LDA run on orthorhombic silicon disulfide [Ibam], uniaxial strain ∥ [100]: +3%, transverse dimensions constant (remark: doubtful: it relaxed to a cell whose proportions differ from the given one's by over 8%) finished: E_strained − E_unstrained = 1.024 meV/atom, uniaxial stress (tension positive) = 0.462 GPa
LC-ωPBE run on RbK2ReO4 [I-4] finished: elastic stiffness c33 = 29.21 GPa, elastic stiffness c44 = 12.81 GPa, νH = 0.304, isotropic aggregate VP = 3.414 km s⁻¹, isotropic aggregate VS = 1.812 km s⁻¹, elastic Debye temperature θD = 223.6 K